CsF8Hg2Rb (space group I-4, tetragonal)
functional: r²SCAN shifted to the HSE06 gap
n_∞: 1.76
high-frequency dielectric constant: 3.09
index of refraction n for 589 nm light: 2.04
Δn(λ → ∞): 0.374
Δn at 589 nm: 0.745
energy at which direct absorption first reaches 1 per micrometre: 2.27 eV

Ag2AuPd (space group F-43m, cubic)
functional: DFT (r2SCAN)
nearest-neighbour spacing d(Ag–Ag): 2.79 Å
nearest-neighbour bond length d(Pd–Ag): 2.79 Å
nearest-neighbour bond length d(Pd–Au): 2.79 Å